{"compound": "Rb3ScV2O8", "space_group": "P-3m1", "method": "HSE06", "theoretical minimum direct band gap [eV]": 4.83}
{"compound": "LiAg3Mn2O6", "space_group": "#12", "method": "r2SCAN+U", "volume [Å³ per atom]": 11.4}
{"compound": "Hg2GaF5", "space_group": "#71", "method": "PBE", "volume [Å³ per atom]": 16.1}
{"compound": "Sc4Pt6Ga7", "space_group": "#229", "method": "r2SCAN", "crystal density [g/cm3]": 10.71, "energy relative to competing phases [meV/atom]": 217, "cohesive energy per atom [eV per atom]": 4.94, "Fermi-level density of states [per eV per atom]": 0.72}
{"compound": "Sc4Os7Si6", "space_group": "#229", "method": "r2SCAN", "magnetic moment [μB per atom]": 0.06}
{"compound": "Sr5CaSn3", "space_group": "#44", "method": "PBE", "crystal density [g/cm3]": 3.66, "energy relative to competing phases [meV/atom]": 53, "cohesive energy per atom [eV per atom]": 2.76}
{"compound": "Ba2CoNbO6", "space_group": "#166", "method": "r2SCAN", "volume [Å³ per atom]": 13.3}
{"compound": "ZrIBr", "space_group": "#148", "method": "r2SCAN+rVV10", "crystal density [g/cm3]": 5.25, "energy relative to competing phases [meV/atom]": 77, "cohesive energy per atom [eV per atom]": 4.18, "Fermi-level density of states [per eV per atom]": 0.00}
{"compound": "Ba2ZnAs2", "space_group": "#72", "method": "r2SCANh", "E_form [eV per atom]": -1.20}
{"compound": "CrNiRh", "space_group": "#65", "system": "no spin", "method": "r2SCAN", "volume [Å³ per atom]": 11.9}
{"compound": "MgNiSb", "space_group": "P4/nmm", "method": "PBEsol", "E_form [eV per atom]": -0.38}
{"compound": "(AsCl3)(AsOCl3)", "space_group": "#2", "method": "r2SCAN+rVV10", "crystal density [g/cm3]": 2.71, "energy relative to competing phases [meV/atom]": 14, "cohesive energy per atom [eV per atom]": 2.73}
{"compound": "RbYTe2", "space_group": "#166", "method": "PBE", "crystal density [g/cm3]": 4.70, "energy relative to competing phases [meV/atom]": -107, "cohesive energy per atom [eV per atom]": 3.86}
{"compound": "CsK2P", "space_group": "#225", "method": "HSE06", "theoretical minimum direct band gap [eV]": 2.10}
{"compound": "α-LiSiON", "method": "PBE", "theoretical minimum direct band gap [eV]": 5.41}
{"compound": "Bi3ThO4F5", "space_group": "#85", "method": "HSE06", "theoretical minimum direct band gap [eV]": 4.54, "theoretical energy gap including spin-orbit interaction [eV]": 3.67}